{"formula": "HfZrO4", "sg": "Pc", "case": "complex of a silicon dopant on a hafnium site and an oxygen interstitial, polar orthorhombic phase, Hf and Zr in alternate (001) planes, charge -1, spin 1/2, about C1 symmetry, nucleus: Zr with 8 O at 2.10 to 2.39 Å, 2.14 Å from the atom with the most spin", "xc": "r²SCAN on HSE06 geometries", "remark": "this charge is never the stable one; the sign means little, as η is near 1", "quadrupole coupling eQVzz/h of ⁹¹Zr [MHz]": 36.8}
{"formula": "monoclinic ZrO2", "sg": "P21/c", "case": "Pt on Zr's site, charge -1, spin 1/2, about C1 symmetry, nucleus: Zr with 7 O at 1.99 to 2.32 Å, 3.97 Å from the atom with the most spin", "xc": "r²SCAN on HSE06 geometries", "remark": "not checked against measurements; this charge is never the stable one", "quadrupole coupling eQVzz/h of ⁹¹Zr [MHz]": -31.2}